DFT results

compound  symmetry  system  method  result
AgBiS2  No. 15  -  r2SCAN shifted to the HSE06 gap + spin-orbit coupling  computed E_onset − Eg 0.15 eV; energy at which direct absorption first reaches 10 per micrometre 1.97 eV; absorption coefficient at 589 nm from direct transitions 19 per μm; ideal PCE at 0.5 μm absorber thickness (direct transitions only) 26.9 %
BaCu(SO4)2  No. 2  -  r2SCAN meta-GGA  shortest S–O bond length 1.46 angstrom; shortest Cu–O bond length 1.98 angstrom; shortest Ba–O bond length 2.85 angstrom
CaIrZnIn  No. 12  193Ir Mössbauer spectrum  r2SCAN meta-GGA  Ir IS vs. Ir metal 0.57 mm/s
WMoRh2  No. 25  -  r2SCAN meta-GGA  main component Vzz of the EFG tensor at W -9.79 ×10²¹ V/m²; asymmetry parameter of the electric field gradient at W 0.68; main component Vzz of the EFG tensor at Mo -6.43 ×10²¹ V/m²; asymmetry parameter of the electric field gradient at Mo 0.24; magnitude of the Mo quadrupole coupling constant 3.42 MHz; maximum molybdenum nuclear quadrupole resonance (NQR) frequency 1.01 MHz